First-principles data

When CH2CH2I on I/Ir(111) at an I precoverage of 4.8 atoms/nm² (1.03 nm² cell) is calculated with optB88-vdW//rev-vdW-DF2 (remark: the same calculation in rev-vdW-DF2 missed its lab check on clean surfaces), the formation energy w.r.t. CH4(g) + HI(g) + H2(g) is 1.05 eV and the E_ads − E_ads(clean surface), positive if weaker is 0.65 eV.
We ran optB88-vdW//rev-vdW-DF2 on COOH on Ru(0001) with 1.3 chd nm⁻² preadsorbed (1.59 nm² cell, chd: 1,3-cyclohexadiene) (remark: the same calculation in rev-vdW-DF2 missed its lab check on clean surfaces; the search may have missed a lower arrangement of the layer) and found that its formation energy w.r.t. H2O(g) + CH4(g) + H2(g) is 0.89 eV.
When a single O2 molecule in an interstitial position in amorphous 1:5 In-Ga oxide (mean over sites beside voids, Fermi level at the conduction band minimum, against O2 gas) is calculated with DD-PBE0 (remark: a learned potential made the glass; not checked against measurements, and a related check on crystals missed; without dispersion), the energy of formation for charge state 0 is 1.05 eV, the energy of formation for charge state -1 is -0.52 eV and the energy of formation for charge state -2 is -1.70 eV.
We ran HISS on near-interface N_O in an a-HfO2/a-In3GaZn2O8 stack (0.5 Å into the amorphous In3GaZn2O8 from interface 1, at a site bonded to 1 Ga + 1 Hf + 1 Zn, Fermi level at the VBM of amorphous In3GaZn2O8, against N2 molecules and O2 molecules) (remark: one site in one model; includes a wider rearrangement of the stack; not checked against measurements) and found that its formation energy for a defect charge of -1 is 7.65 eV.